amorphous SiO<sub>2</sub> surface bearing 4.1 OH groups per nm², reaction O-H* + HfCp(NMe2)3 → O-Hf(C5H5)(NMe2)2* + HNMe2 (HfCp(NMe2)3 = (cyclopentadienyl)tris(dimethylamido)hafnium) at a full inhibitor layer of 2,2,6,6-tetramethyl-3,5-heptanedione (enol) (bound by Hthd + OH* → C11H19O2* + H2O; 1.4 per nm²), less one molecule per cell,, 1.45 nm² cell by optB88-vdW//r²SCAN+rVV10 (remark: not checked against measurements; from a constrained structure, not a true saddle; one patch of a glass that a learned potential made; the slab has a lower form) -> ΔE<sub>TS</sub> (vs. separated reactants) -1.34 eV, ΔE<sub>TS</sub>, inhibited minus uninhibited surface, each at its best site 0.56 eV